Computed values

Cu6TeS2Se3 (P3m1) by DFT (PBEsol) (remark: doubtful: the cell and its end members may not have kept one structure) => ΔE_mix vs. P3m1 Cu2SSe and P3m1 Cu2TeSe 16.50 meV per atom